We ran r2SCAN+rVV10 on a C atom (bonded to H and 2 C) of intact adsorbed acetylacetone (enol) on hydroxylated (-111) face of monoclinic-phase HfO2 bearing 2.3 terminal and 2.3 bridging OH groups per square nanometer (at a coverage of 0.76/nm²) (remark: at best metastable, as a reacted form is lower; a bond of the surface opens) and found that its bond length C-H is 1.08 Å, its shortest bond length C-C is 1.35 Å, its longest bond length C-C is 1.51 Å and its height above the adsorbate-free surface's top heavy atom is 1.8 Å.
When a C atom (in CH3; bonded to 3 H, and to Si of the surface) of reacted AlMe2Cl (split into CH3Al (on N), CH3 (on Si) and Cl (on Si)) on bare β-Si3N4(10-10) (coverage 0.76 per nm²) is calculated with r2SCAN+rVV10 (remark: other products may be lower), the bond length C-H is 1.09 Å, the bond length C-Si (to the surface) is 1.84 Å and the height above the adsorbate-free surface's top heavy atom is 2.4 Å.
When a C atom (bonded to 3 H and C; one of 4 alike) of intact adsorbed SiH2(NEt2)2 on bare, unpassivated (0001) surface of the α polymorph of Al2O3 (at a coverage of 0.73/nm²) is calculated with r2SCAN+rVV10 (remark: partly dissociated, with a bond stretched by over 18%), the bond length C-H is 1.09 Å, the bond length C-C is 1.52 Å and the height above the adsorbate-free surface's top heavy atom is 3.0 Å.
We ran r2SCAN+rVV10 on a C atom (in CH3Cl3Ta; bonded to 3 H and Ta) of the adsorbed product of the step O-TaCl4* + AlMe3 → O-TaMeCl3* + AlMe2Cl (earlier: TaCl5 binds at O-H and loses Cl as HCl) on low-cristobalite SiO2 (101) facet terminated by single silanols at 4.9/nm² (at a coverage of 0.61/nm²) (remark: the product may have lower forms) and found that its bond length C-H is 1.09 Å, its bond length C-Ta is 2.11 Å and its height above the adsorbate-free surface's top heavy atom is 2.7 Å.
When a C atom (bonded to 3 H and C; one of 2 alike) of gaseous isopropylamine (iPrNH2) (molecule in vacuo) is calculated with r2SCAN+rVV10, the bond length C-H is 1.09 Å and the bond length C-C is 1.52 Å.
When a C atom (bonded to 3 H and O) of gaseous methoxo(methyl)bis(methylcyclopentadienyl)hafnium (Hf(MeCp)2Me(OMe)) (molecule in vacuo) is calculated with r2SCAN+rVV10, the bond length C-H is 1.10 Å and the bond length C-O is 1.39 Å.
When a C atom (in C2H5Zn; bonded to 3 H and C) of the adsorbed product of the step O-H* + ZnEt2 → O-ZnEt* + C2H6 on amorphous InGaZnO4 with 6.9 OH per nm² (coverage 0.86 per nm²) is calculated with r2SCAN+rVV10 (remark: one small patch, and a learned potential made the glass; the surface is metastable, as it has a lower form; the product may have lower forms), the bond length C-H is 1.09 Å, the bond length C-C is 1.53 Å and the height above the adsorbate-free surface's top heavy atom is 2.7 Å.
When a C atom (bonded to 3 H and C; one of 4 alike) of intact adsorbed SiH3(NiPr2) on pristine TiN (100) facet (at a coverage of 0.86/nm²) is calculated with r2SCAN+rVV10, the bond length C-H is 1.09 Å, the bond length C-C is 1.53 Å and the height above the adsorbate-free surface's top heavy atom is 4.4 Å.
We ran r2SCAN+rVV10 on a C atom (in C8H13Pt; bonded to 3 H and Pt; one of 2 alike) of the adsorbed product of the step Pt(MeCp)Me3 → Pt(MeCp)Me2* + Me* on Ru(0001) slab with an ordered (2×2) overlayer of O adatoms in threefold hcp positions (¼ monolayer) (at a coverage of 0.99/nm²) (remark: the product may have lower forms) and found that its bond length C-H is 1.09 Å, its bond length C-Pt is 2.08 Å and its height above the adsorbate-free surface's top heavy atom is 1.8 Å.
We ran r2SCAN+rVV10 on a C atom (in C7H6O; bonded to H and 2 C; one of 5 alike) of reacted benzaldehyde (inserted into a surface Si-Si bond) on Si(100)-(2×1), with one OH and one H on each dimer, and every OH on the same side of the row (coverage 0.85 per nm²) (remark: other products may be lower) and found that its bond length C-H is 1.08 Å, its bond length C-C is 1.39 Å and its height above the adsorbate-free surface's top heavy atom is 2.8 Å.
When a C atom (bonded to H and C, and to Si of the surface; one of 2 alike) of intact adsorbed C2H2 on pristine NiSi(010) in the Pnma setting with b as the smallest lattice parameter (at a coverage of 0.89/nm²) is calculated with r2SCAN+rVV10 (remark: the thin slab distorts; the surface is metastable, as it has a lower form), the bond length C-H is 1.09 Å, the bond length C-C is 1.35 Å, the bond length C-Si (to the surface) is 1.88 Å and the height above the adsorbate-free surface's top heavy atom is 1.7 Å.
When a C atom (in CH3; bonded to 3 H, and to O of the surface) of reacted AlMe2(OiPr) (split into C4H10AlO (on Ir and O) and CH3 (on O)) on Ir(111)-(2×2)-O (θ = 1/4, fcc sites) (at a coverage of 0.98/nm²) is calculated with r2SCAN+rVV10 (remark: other products may be lower), the bond length C-H is 1.09 Å, the bond length C-O (to the surface) is 1.42 Å and the height above the adsorbate-free surface's top heavy atom is 1.7 Å.